DFT results

At the RS-DDH level, bismuth replacing vanadium in zircon-type GdVO4 (substitution level 1/6) shows a calculated widest gap near the Fermi level of 4.063 eV, a calculated gap between filled and empty levels of 4.063 eV, a net spin moment of the cell of 42 μB and a largest spin moment on one atom of 6.947 μB.